Computed values

r²SCAN run on KAu2As (space group I-42d) finished: hole eff. mass (directional harmonic avg.) = 0.305 m0
PET-OMat-S (machine-learned potential) run on Ni2MnFe (space group Pmmm), 3 + 3 superlattice (remark: doubtful: it relaxed to a cell whose proportions differ from the given one's by over 8%) finished: incompressibility = 128 GPa